First-principles data

| formula | case | functional | remark | result |
|---|---|---|---|---|
| B1 N1 | primary knock-on boron atom, hexagonal BN structure, bonded to 3 N, 192-atom cell at 0 K, at r2SCAN+rVV10's lattice, kicked about 3° off [11-20], 33° from pointing at a bonded neighbour, on a line that passes 0.1 Å from the B atom 2.5 Å ahead, one trajectory after a recoil of 81 eV | r2SCAN molecular dynamics | - | PKA displacement magnitude Δr(t = 2.08 fs) 0.76 angstrom; PKA displacement magnitude Δr(t = 3.02 fs) 1.06 angstrom; PKA displacement magnitude Δr(t = 4.75 fs) 1.58 angstrom; PKA displacement magnitude Δr(t = 7.01 fs) 2.11 angstrom; PKA displacement magnitude Δr(t = 10.06 fs) 2.22 angstrom; PKA displacement magnitude Δr(t = 15.5 fs) 2.03 angstrom |
| interstitial oxygen near the SiO2-on-Si0.5Ge0.5(001) interface, Si0.5Ge0.5 strained to Si | 1.7 Å into the Si0.5Ge0.5 from interface 1, bonded to 2 Si at charge 0, bonded to 3 Si at charge -2 | HSE06 | one site in one model | total spin moment in charge state 0 0.00 μB; minimum bond length at the O atom (O–Si bond), charge state 0 1.640 angstrom; IAO charge of the O atom, charge state 0 -0.91 e |
| monoclinic HfO2(001) after amination, with bridging NH2 (3.8 per nm²) and bridging OH (3.8 per nm²) | recoil ejection of Hf(NH2) from the surface, kick along the outward normal to the group Hf(NH2) as a whole with ligands that it shared with its neighbours, which has 5 Hf-O and 1 N-Hf bonds to the surface and whose Hf lies 2.15 Å below the highest atom, 1.06 nm² cell at 0 K | r²SCAN | not checked against measurements | ΔE for removal of neutral Hf(NH2) to infinity (all atoms frozen) 20.36 eV |
| amorphous gallium zinc oxide with an atomic Ga:Zn ratio of 1:1 | Ga atom (bonded to 4 O; 3.22 Å from the defect) at an O vacancy holding one H (charge -1; as H on metal; the missing O was bonded to 1 Ga and 3 Zn; nearest metals Zn at 1.7 Å, Zn at 1.9 Å, Ga at 2.2 Å, Zn at 2.6 Å and Ga at 3.2 Å) | LAK on r2SCAN geometries | such values missed their lab check; a learned potential made the glass; metals trap two of the electrons | gallium-71 quadrupolar coupling C_Q 15.5 MHz |
| Hf0.5Zr0.5O2, polar orthorhombic Pca21 structure, O sublattice 1.56% vacant with no charge compensation | (111) film at -2% biaxial strain, one quasi-random Hf16Zr16O63 cell, uniform polarization reversal with the polar and spacer layers swapping roles | r2SCAN+rVV10 | not checked against measurements | ΔEsw (switching barrier) 47.7 meV per formula unit; total energy change on polarization reversal with the dopant configuration frozen 9.6 meV per formula unit; half of the polarisation reversal 2P_s along the c-axis 58.0 μC/cm2; out-of-plane Ps 34.7 μC/cm2 |
| third transition state for neutral hydrolysis of the Si-Ge bond of Si(OH)3-Ge(SiH3)3, a cluster model of SiGe, in pure water | 3 further explicit waters, in pure water, associative path; at this point: H transfer | B3LYP-D4/C-PCM | - | Si-Ge bond distance (bond to the leaving group) 4.759 angstrom; absolute value of the imaginary frequency 1154 cm-1 |
| tetragonal (P42/nmc) HfO2 with Sc on 6.25% of the cation sites and Mo on 3.12% of the cation sites | stress-free, one quasi-random Hf29Sc2MoO64 cell | r2SCAN+rVV10 | - | average QTAIM atomic charge of Sc 2.14 e; average QTAIM atomic charge of Hf 2.74 e; average QTAIM atomic charge of Mo 2.81 e; average QTAIM atomic charge of O -1.35 e |
| a-InGaZnO (In:Ga:Zn = 1:1:4) | In atom (with a share of the trapped electrons; neighbours O at 2.06, 2.09 and 2.13 Å; nearest metal Zn at 2.76 Å; 1.78 Å from the defect) at an O vacancy (charge 0; the missing O was bonded to 1 In and 2 Zn; nearest metals Zn at 1.6 Å, Zn at 1.7 Å, In at 1.8 Å, Zn at 2.8 Å and In at 3.0 Å) | r²SCAN | a learned potential made the glass | change in atomic-sphere s occupancy Δns (same atom, with the defect minus without) 0.08 |
| amorphous In-Ga-Zn oxide (In:Ga:Zn = 3:1:1) | O atom (neighbours Ga at 1.90 Å (which has 4 O), In at 2.09 Å (5 O), In at 2.22 Å (6 O), In at 2.43 Å (6 O); 2.0 Å from the defect) at an O vacancy (charge +2; the missing O was bonded to 2 In and 1 Ga; nearest metals Ga at 1.7 Å, In at 2.1 Å, In at 2.3 Å, In at 3.2 Å and Ga at 3.3 Å), 1 eV broadening, energy scale calibrated to ZnO's measured peak | r2SCAN with a full core hole | not checked against measurements; a learned potential made the glass | O K-edge absorption cross section at the 1st of 2 peaks 1.27 Mb; σ_peak (O K-edge, 2nd of 2 peaks) 0.81 Mb |
| quartz-type GeO2 | substitutional N impurity at the O site paired with a substitutional N impurity at the O site, charge +1, spin 1/2, about C1 symmetry, nucleus: N with 1 N at 1.35 Å and 2 Ge at 1.92 to 1.96 Å, part of the defect, 1.35 Å from the atom with the most spin | PBEsol on HSE06 geometries | - | isotropic hyperfine parameter A_iso of ¹⁴N 16.4 MHz; dipolar hyperfine coupling T of ¹⁴N (A∥ = A_iso + 2T) 22.2 MHz; ¹⁴N quadrupole coupling constant e²qQ/h 3.24 MHz; net spin within the atom's Voronoi cell 0.432 electrons |
| (001)-oriented monoclinic ZrO2 after surface hydroxylation (7.5 × 10¹⁴ OH/cm² in bridging sites) | surface Zr atom (bonded to 6 O, and to N of the adsorbate; 1.1 Å below the adsorbate-free surface's top heavy atom) beside the adsorbed product of the step O-H* + Ta(NMe2)5 → O-Ta(NMe2)4* + HNMe2, coverage 0.93 per nm² | r2SCAN on r2SCAN+rVV10 geometries | the product may have lower forms | Zr Bader charge (ground state) 2.65 e; q_Bader(Zr) with the core hole (hole charge included) 2.66 e |
| the reaction RhH(CO)4* → Rh(CO)4* + H* on Rh(111) | - | harmonic transition-state theory on r2SCAN+rVV10//rev-vdW-DF2 | the same calculation in rev-vdW-DF2 missed its lab check on barriers; a bond is so stretched that an adsorbate may be little more than its pieces; it probably has a faster way to split; the slab's lower magnetic state isn't used | log10 k_fwd (s⁻¹) at 200 °C 12.6; log10 k_fwd (s⁻¹) at 300 °C 12.7; log10 k_fwd (s⁻¹) at 400 °C 12.8 |